compound, space group, theory, remark, MgPtZn–InPtZn mixing energy (Imma endmembers as reference) [meV/atom]
Zn4Pt4InMg3, Pmm2, PBE, doubtful: it includes the strain energy of another functional's geometry, -15.39